r²SCAN run on SrPdPb (Pnma) finished: cell volume per atom = 26.1 Å³/atom